Simulation summary

formula & space group & case & functional & remark & result & expt. \\
\hline
monoclinic CoF$_{4}$Fe$_{2}$O$_{2}$ & P2$_{1}$/c, #14 & - & r2SCAN+U & - & maximal altermagnetic spin-splitting energy 0.19 eV; average altermagnetic spin splitting 0.035 eV; stabilization energy of the best altermagnetic state over the best non-altermagnetic state 12.2 meV per magnetic atom & - \\
AgFeS2 & Pmc21 & - & r2SCAN+rVV10 & - & density ρ 4.63 g/cm^3; cohesive energy E$_{c}$ 3.97 eV/atom & AgFeS2 (chalcopyrite, I-42d): density = 4.53 g/cm³ \\
Zr3I5Cl & P21/m & - & HSE06 hybrid DFT & - & calculated lowest direct bandgap 0.44 eV & - \\
tetragonal B$_{4}$Cu$_{3}$S$_{8}$ & P$\bar{4}$, #81 & - & DFT (PBE) & - & magnetic moment per atom 0.00 μB/atom & - \\
cotunnite-type BaH$_{2}$ & - & - & DFT (PBE) & - & magnetic moment per atom 0.00 μB/atom & - \\
Na2PuF6 & P3 & - & r2SCAN meta-GGA & the magnetic order is undecided & largest atomic magnetic moment 3.54 μB; net magnetization 0.42 T; energy of the lowest non-ferromagnetic order relative to the ferromagnetic state 0.0 meV per magnetic atom & - \\
rhombohedral LiMgO$_{6}$OsTi & R3, #146 & - & r2SCAN+U & - & volume per atom 10.1 Å³ per atom & - \\
Li3(CN2)(N3) & Cm & - & r2SCAN meta-GGA & - & volume per atom 11.7 Å³ per atom & - \\
orthorhombic In$_{2}$LiMn$_{6}$Sn$_{4}$ & Amm2, #38 & - & r2SCAN meta-GGA & - & magnetic moment per atom 0.00 μB/atom & - \\
cubic Ti & Fm$\bar{3}$m, #225 & - & optB86b-vdW & - & formation enthalpy 0.07 eV/atom & - \\
BrCu-IV & - & - & AFQMC on cohesion (with the RPA's size correction) & - & cohesive energy from auxiliary-field quantum Monte Carlo 2.94 eV/atom; relative correlation contribution to the cohesive energy 48 % & BrCu (F-43m): cohesive energy = 134.8 kcal/mol, or 2.923 eV per atom (298 K) \\
monoclinic B$_{2}$HfO$_{6}$Pb & P2$_{1}$, #4 & - & r2SCAN meta-GGA & - & density ρ 7.17 g/cm^3; cohesive energy E$_{c}$ 6.55 eV/atom & - \\
monoclinic Co$_{2}$F$_{6}$He & C2, #5 & - & r2SCAN+U & - & formation enthalpy -1.87 eV/atom & - \\
triclinic CdO$_{5}$SbTl$_{3}$ & P1, #1 & - & HSE06 hybrid DFT & - & calculated lowest direct bandgap 2.40 eV & - \\
cubic Dy$_{3}$Mg$_{13}$ & Im$\bar{3}$m, #229 & - & DFT (PBE) & - & bulk modulus 38 GPa & - \\
MnCrGeO6 & Pna21 & - & r2SCAN+U & - & volume per atom 9.2 Å³ per atom & - \\
monoclinic As$_{2}$CsCu$_{3}$Fe & P2$_{1}$/m, #11 & - & r2SCAN+rVV10 & - & formation enthalpy -0.21 eV/atom & - \\
orthorhombic AuSc$_{2}$ & Pnma, #62 & - & r2SCAN meta-GGA & - & volume per atom 21.3 Å³ per atom & - \\
KNiMn3O8 & R-3m & - & r2SCAN+U & - & formation enthalpy -1.74 eV/atom & - \\
monoclinic GaH$_{6}$Na$_{3}$ & Cc, #9 & - & r2SCAN meta-GGA & - & density ρ 1.72 g/cm^3; formation energy with respect to competing phases 25 meV/atom; cohesive energy E$_{c}$ 2.20 eV/atom & - \\
tetragonal CoNi$_{2}$Sb$_{3}$Sc$_{3}$ & I$\bar{4}$m2, #119 & - & r2SCAN meta-GGA & - & magnetic moment per atom 0.06 μB/atom & - \\
anti-K2NiF4-type OP$_{2}$Sr$_{4}$ & - & - & r2SCAN+rVV10 & - & density ρ 3.90 g/cm^3; cohesive energy E$_{c}$ 4.34 eV/atom & - \\
orthorhombic CoGaMn$_{8}$ & Pmn2$_{1}$, #31 & - & r2SCAN meta-GGA & - & largest atomic magnetic moment 3.85 μB; net magnetization 0.00 T; magnitude of the spin polarisation P at the Fermi energy 0.0 % & - \\
Rb2CdO2 & Pbcn & - & HSE06 hybrid DFT & - & calculated lowest direct bandgap 2.69 eV; density ρ 4.90 g/cm^3 & - \\
rhombohedral F$_{6}$MnNi & R$\bar{3}$, #148 & element: Li & r2SCAN+U & - & V$_{avg}$ for Li intercalation 4.42 V; interstitial lithium storage capacity 114 mAh/g & - \\
Sc2Tl & P63/mmc & - & DFT (PBE) & - & formation enthalpy -0.28 eV/atom & - \\
orthorhombic BFeMn & Fmmm, #69 & - & r2SCAN meta-GGA & - & largest atomic magnetic moment 2.51 μB; net magnetization 1.90 T; magnitude of the spin polarisation P at the Fermi energy 20 %; energy of the lowest non-ferromagnetic order relative to the ferromagnetic state 37 meV per magnetic atom & - \\
Ho4OsCu3 & Cmmm & - & r2SCAN meta-GGA & - & volume per atom 20.0 Å³ per atom & - \\
orthorhombic EuHfO$_{3}$ & Imma, #74 & - & r2SCAN meta-GGA & - & G-modulus 88 GPa; Young's modulus (Y) 225 GPa & - \\
orthorhombic I$_{3}$La & Cmcm, #63 & - & DFT (PBEsol) & - & magnetic moment per atom 0.00 μB/atom & - \\
tetragonal O$_{4}$ThTi & I4$_{1}$/amd, #141 & - & r2SCAN meta-GGA & - & formation enthalpy -3.73 eV/atom & - \\
CeBC & C2/m & - & r2SCAN meta-GGA & - & G-modulus 62 GPa; Young's modulus (Y) 154 GPa & - \\